First-principles data

Q: What does DFT (PBEsol) give for the band of the Si-O stretch of O bonded to Hf and Si (mixed with the Hf-O stretch of O bonded to Hf and Si; O-C stretch of CH3 bonded to O; one mode per cell) at the reacting site before the step O-Hf(OMe)3* + H2O → O-Hf(OH)(OMe)2* + MeOH (earlier: Hf(OMe)4 monomer binds at O-H and loses OMe as MeOH) on alpha-cristobalite SiO₂ (101) surface carrying 4.9 × 10¹⁴ single silanols/cm² (1.6 nm² cell) (remark: not checked against measurements)?
A: The IR band intensity per simulation cell (electric field along the surface normal) is 410 km/mol.